{"formula": "Hf6Zr2N", "sg": "Fm-3m", "case": "(111) facet, 15.4 Å slab", "xc": "optB88-vdW", "remark": "doubtful: it includes the strain energy of another functional's geometry", "surface energy σ [J/m^2]": 1.96}